First-principles data

With DFT (PBEsol), we obtain for Ge2 N8 Si3 Sn1 (#5) (biaxially strained by -2% in the (001) plane) a unit cell dimension a of 9.290 Å, a lattice constant b of 6.664 Å, a cell parameter along the c axis of 6.591 Å, a volumetric mass density of 5.102 g/cm3, a nearest-neighbor distance averaged over all atoms of 1.758 Å and a d$_{min}$(Sn–first shell) of 1.961 Å.
Calculations on Ag1 O1 (#131) ((001) biaxial strain, ε$_{∥}$ = +1.5%, ε$_{⊥}$ = 0) with DFT-LDA (remark: without LO-TO splitting) yield a highest optical phonon frequency at Γ of 484 cm^-1.
With r2SCAN meta-GGA, we obtain for rocksalt SrS (#225) ([001] axis strained by +3%, remaining dimensions unchanged) a hole conductivity effective mass (directional harmonic mean) of 0.577 m_e, a total energy per atom referenced to zero strain of 8.132 meV atom⁻¹ and a uniaxial stress (+ tensile, − compressive) of 2.952 GPa.
Calculations on Hf2ZrS6 (C2/m) with DFT (PBEsol) (remark: doubtful) yield a CBM effective mass of 0.55 m_e.
Calculations on beta-Ge$_{3}$N$_{4}$ (#176) (biaxially strained by -1.2% in the (0001) plane) with r2SCAN meta-GGA yield a CBM effective mass of 0.26 m_e.
Calculations on Fe2 Ge1 Ni4 Si1 (#123) with DFT-LDA yield a magnetic moment of 0.64 Bohr magnetons per atom.
Calculations on Co5 Ir1 W2 (#38) with DFT (PBEsol) yield a volumetric mass density of 15.01 g/cm3, a nearest-neighbor distance averaged over all atoms of 2.499 Å, a unit cell dimension a of 4.112 Å, a lattice constant b of 5.185 Å, a cell parameter along the c axis of 8.870 Å and a W-site bond length averaged over the 12 nearest neighbours of 2.567 Å.
With DFT (PBE), we obtain for In2GaAs3 (I-4m2) a lowest optical phonon frequency at Γ (imaginary shown as negative) of 49.26 cm^-1.
In experiments on ZrO2 (P42/nmc), the band gap is 5.8 eV (tetragonal). Calculations on t-ZrO$_{2}$ with GW (G₀W₀@LDA) yield a theoretical electronic band gap of 5.78 eV.
Calculations on Ca6 O4 S1 Se1 (#164) with DFT (PBEsol) yield a CBM effective mass of 0.47 m_e.
Experimentally, unstrained BN (phase not stated) has a density of 2.2 g/cm³ (vapour-deposited, anisotropic). Calculations on BN (Fmm2) (+2.4% uniaxial strain along [100]) with rev-vdW-DF2 yield a unit cell dimension a of 2.573 Å, a lattice constant b of 6.533 Å, a cell parameter along the c axis of 4.322 Å, a volumetric mass density of 2.269 g/cm3, a nearest-neighbor distance averaged over all atoms of 1.449 Å and a d$_{min}$(N–first shell) of 1.449 Å.
With MACE-MPA-0 (machine-learned potential), we obtain for C4 Nb2 Ru1 W1 (#25) (remark: without LO-TO splitting) a highest optical phonon frequency at Γ of 540 cm^-1.
Calculations on Na1 S3 Ta1 (#161) with MACE-MPA-0+D3(BJ) (machine-learned potential) yield a lowest optical phonon frequency at Γ (imaginary shown as negative) of 46.84 cm^-1.
With DFT (PBE), we obtain for C2 Cr1 Hf3 N2 (#99) (biaxially strained by +1% in the (001) plane) (remark: doubtful) a total energy per atom referenced to zero strain of 3.795 meV atom⁻¹.
Calculations on CuZnS2 (Pmc21) with DFT (PBEsol) yield a density of states within about 0.2 eV of the Fermi energy of 0.657 states/eV per atom.
With SevenNet-l3i5+D3(BJ) (machine-learned potential), we obtain for Ga1 In3 Se4 (#156) a bulk modulus B of 28 GPa.
With r2SCAN meta-GGA, we obtain for FeNiP2Br2 (Pm) (at 6 GPa) a V/N of 16.3 Å^3/atom.
With MEAM (force field), we obtain for Fe13 Mn3 (#123) (biaxially strained by +0.75% in the (001) plane) a V/N of 11.9 Å^3/atom.
With DFT (PBEsol), we obtain for O7 Ta1 Y3 (#63) (under 8 GPa pressure) (remark: doubtful) a CBM effective mass of 0.92 m_e.
With PET-OMAD-S (machine-learned potential), we obtain for Co7 Ge6 Zr4 (#229) (+1% uniaxial deformation along [110]) a V/N of 13.9 Å^3/atom.
With DFT-LDA, we obtain for Al1 Ga1 In2 Sb4 (#115) a single-crystal elastic constant C44 of 32.94 GPa, a ν$_{H}$ of 0.284, a hardness (Vickers, empirical estimate) of 3.906 GPa, a v$_{L}$ (polycrystal) of 3.957 km/s, a shear sound speed (polycrystalline) of 2.175 km/s and a Debye temperature (elastic) of 230.1 K.
Calculations on Tl2Fe2Ge2O7 (Ama2) with PBE+U yield a unit cell dimension a of 14.69 Å, a lattice constant b of 10.64 Å and a cell parameter along the c axis of 5.434 Å.
Calculations on Ca1 Li3 Mn1 P3 (#148) with DFT (PBE) yield a hole conductivity effective mass (directional harmonic mean) of 1.346 m_e and a max. atomic spin moment m$_{s}$ of 1.916 μ_B.
With r2SCAN meta-GGA, we obtain for Al2 As6 Ga1 In5 Sb2 (#6) a theoretical electronic band gap of 0.00 eV.